Computed values

diffusion of the interstitial Cu along the Σ9 (221)[1-10] symmetric tilt grain boundary in rock-salt TiN by DFT (PBEsol) (remark: not checked against measurements) → segregation energy of the defect from the TiN lattice interior (negative = trapped at the boundary) -6.48 eV